In2Ga3P2As3 in Imm2, under biaxial strain of +2% in the (001) plane; r2SCAN; energy relative to the unstrained cell 6.258 meV/atom; mean in-plane stress, positive in tension 2.047 GPa